Calculated properties

[r²SCAN] MgCr3S4 [C2/c]: density = 3.78 g/cm³, energy above competing phases = 57 meV/atom, cohesive energy = 4.03 eV/atom